Computed values

At the r2SCAN+rVV10 level, WMo3Te2Se6 in P-6m2 shows an elastic constant (C11) of 175 GPa, an elastic constant (C12) of 39.9 GPa, an elastic constant (C13) of 11.5 GPa, an elastic constant (C33) of 47.7 GPa and an elastic constant (C44) of 16.2 GPa. At the r2SCAN+rVV10 level, Rb2AgHCl6 in P2_1/c shows an electrons per atom (filled shells, Cl 3p) of 5.5 and a band centre from the valence band top (filled shells, Cl 3p) of -1.30 eV. According to r2SCAN+U, Ca2CrAsO6 in P21/m has a mean Bader charge (Ca) of 1.60 e, a mean Bader charge (Cr) of 1.89 e, a mean Bader charge (As) of 2.85 e and a mean Bader charge (O) of -1.32 e. At the r2SCAN+rVV10 shifted to the HSE06 gap level, C4H9N4Sb in P-1 shows a refractive index at long wavelengths of 1.80, an electronic permittivity of 3.25, a refractive index at 589 nm of 1.85, a birefringence at long wavelengths of 0.268, a birefringence at 589 nm of 0.295 and a Abbe number of 23. According to r2SCAN+rVV10, NbF4 in I4/mmm has a bulk modulus of 59 GPa. At the r2SCAN meta-GGA level, Pd8Pt2Ge in C2/m shows a states at Fermi level with spin-orbit coupling of 1.08 per eV per atom. According to r2SCAN meta-GGA, Pd7AgGa2 in I4/mmm has a mean interband ε2 from 800 to 2500 nm of 32. According to r2SCAN meta-GGA, LuPdIn in P-62m has a quadrupole coupling size (In) of 126 MHz and a highest NQR line (In) of 19.3 MHz.